Calculated properties

We ran SCAN on a neutral carbon interstitial defect (C_i) in Ta2Pt9Al (P4/mmm) (24-atom cell) and found that its electronic DOS in a window of about ±0.4 eV centered on the Fermi energy is 0.445 states/eV per atom.
We ran HSE06 on the TiRh3(10-10) surface (P6_3/mmc) (9.4 Å film) and found that its electronic DOS in a window of about ±0.2 eV centered on the Fermi energy is 0.500 states/eV per atom.
We ran HSE06 on the Y2RhAl4Ge2(1 0 0) surface (I4/mmm) (6.2 Å film) (remark: doubtful: it includes the strain energy of another functional's geometry) and found that its surface energy per unit area is 1.4 J m⁻².
We ran r2SCAN on HgZn4SSe4 (F222) and found that its optical absorption threshold at 10 per micron is 2.331 eV, its R(589 nm) is 23.77 %, its refractive index at 589 nm is 2.869, its imaginary part of the refractive index at 589 nm is 0.295, its refractive index at 193 nm is 2.080 and its imaginary part of the refractive index at 193 nm is 2.096.
When Cr8C5P3 (C2) is calculated with mBEEF (remark: doubtful: it includes the strain energy of another functional's geometry), the formation energy is 0.5 eV atom⁻¹.
When Ca4Pt3Ag (R-3m) is calculated with N12, the electronic DOS in a window of about ±0.4 eV centered on the Fermi energy is 0.317 states/eV per atom.
When V6NiP (P3) is calculated with r2SCAN, the theoretical energy gap is 0.0 eV.
When the Pd13Ni2(0 1 0) surface (P-1) (12.6 Å film) is calculated with HISS (remark: doubtful: it includes the strain energy of another functional's geometry), the surface energy per unit area is 1.4 J m⁻².
We ran LDA on Al4Se5S (Cm) and found that its theoretical energy gap is 1.8 eV.
We ran HSE06 on barium at the francium position (Ba_Fr) in Fr2Pd3Te4 (Fmmm) (1 in 8) (remark: doubtful: it includes the strain energy of another functional's geometry) and found that its substitution energy E_sub is -0.2 eV.
We ran LDA on Zr3IrNi2Zn3 (P-62m) (remark: doubtful: it includes the strain energy of another functional's geometry) and found that its formation energy is -0.5 eV atom⁻¹.
We ran LDA on Ba2AgCu (R3m) and found that its electronic DOS in a window of about ±0.4 eV centered on the Fermi energy is 0.633 states/eV per atom.
We ran PET-MAD-S 1.6 (machine-learned potential) on a neutral La vacancy (site 1 of 2) in La2ScZrAs4 (P2/m) (32-atom cell, from the pure elements) and found that its ΔEf is 4.2 eV.
We ran r2SCAN on rubidium replacing potassium (site 1 of 2) in K2ScTlCl6 (R3, rhombohedral) (1 out of 8) and found that its a is 7.619 angstrom, its length of lattice vector c is 18.87 angstrom, its mean dopant–neighbour distance over the 6 closest atoms is 3.355 angstrom and its ΔV/V (per-atom volumes) is -0.043 %.
When silver at the cadmium position (Ag_Cd) (site 3 of 4) in Cd4HgZnSe6 (P3m1) (1 in 16) is calculated with r2SCAN, the a is 4.267 angstrom, the length of lattice vector c is 21.17 angstrom, the mean dopant–neighbour distance over the 4 closest atoms is 2.602 angstrom and the ΔV/V (per-atom volumes) is -0.478 %.
We ran PBEsol on MgGa2Se2Te2 (P1) and found that its theoretical largest energy gap near the Fermi level is 1.520 eV and its theoretical E_LUMO − E_HOMO is 1.520 eV.
We ran optB88-vdW on Sn3GeS4Se4 (Pm) and found that its hole conductivity effective mass (directional harmonic mean) is 0.483 m₀.
We ran PBEsol on Ba3CaIr2O9 (P-3m1) and found that its electronic DOS in a window of about ±0.4 eV centered on the Fermi energy is 0.507 states/eV per atom, its spin polarization near EF is 3.60 % and its maximum local spin moment is 0.645 Bohr magnetons.
We ran r2SCAN+rVV10 on HfVSn2O8 (Immm) and found that its maximum local spin moment is 0.885 Bohr magnetons.
We ran rVV10 on an isolated sheet of YInI6 (C2) (2 layers) and found that its cleavage energy Ecl is 0.3 J m⁻².
We ran HSE06 on germanium at the silicon position (Ge_Si) in A15 W3Si (Pm-3n) (25% Ge) and found that its electronic DOS in a window of about ±0.4 eV centered on the Fermi energy is 0.362 states/eV per atom.
When the Ti2Rh4Ni2B(1 0 1) surface (I4/mmm) (13.2 Å film) is calculated with r2SCAN, the work function Φ is 5.2 eV.
We ran r2SCAN+D3(BJ) on Zn substituting for In (site 1 of 4) in In4Ga4Se7Te (Pm) (1 in 8) and found that its substitution energy E_sub is 0.7 eV.
When the (100) surface of AuCu2In4 (C2/m) (3.6 Å film) is calculated with HISS (remark: doubtful: it includes the strain energy of another functional's geometry), the surface energy per unit area is 0.9 J m⁻².
When the BaScSi(1 0 0) surface (P4/nmm) (9.5 Å film) is calculated with PBEsol, the surface energy per unit area is 0.9 J m⁻².
We ran HISS on a (11-20) film of FrLuS2 (about 8 Å thick (on the ordered crystal's own axes)) and found that its theoretical smallest direct gap is 3.542 eV.
We ran PBEsol on the Ni2TlSe2(1 0 1) surface (I4/mmm) (3.7 Å film) and found that its work function Φ is 4.5 eV.
When the HfPdSi(10-10) surface (P-62m) (13.2 Å film) is calculated with rev-vdW-DF2, the work function Φ is 4.3 eV.
When Mn6Si3Ge (R3m) is calculated with r2SCAN, the electronic DOS in a window of about ±0.4 eV centered on the Fermi energy is 0.573 states/eV per atom, the spin polarization near EF is -44.23 %, the maximum local spin moment is 2.729 Bohr magnetons and the ΔH_mix relative to Mn3Ge2 (R-3m) and Mn3Si2 (R-3m) is 2.939 meV atom⁻¹.
We ran rVV10 on the neutral molybdenum vacancy (V_Mo) in W3MoS4Se2Te2 (P3m1) (48-atom cell, from the pure elements) (remark: doubtful) and found that its ΔEf is 5.6 eV.
When the Sr2MgBi2(1 1 0) surface (Cmc2_1) (4.7 Å film) is calculated with optPBE-vdW (remark: doubtful: it includes the strain energy of another functional's geometry), the surface energy per unit area is 0.6 J m⁻².
We ran r2SCAN+rVV10 on the (110) surface of NaCoF3 (Cmcm) (5.7 Å film) and found that its magnetic moment per atom is 0.6 Bohr magnetons per atom.